Calculated properties

(CH3)2NNH2* dissociation to CH3N(CH2)NH2* + H* on Cl/Mo(110) with 8.0 Cl atoms/nm², supercell area of 1.12 nm²; r2SCAN+rVV10//rev-vdW-DF2 (remark: the same calculation in rev-vdW-DF2 missed its lab check on clean surfaces' barriers; the barrier may be too high, as the path starts above the reactants' lowest state); energy of the transition state relative to the gas-phase reactant 0.56 eV; energy of the transition state less that on the clean surface, both relative to the gas 2.02 eV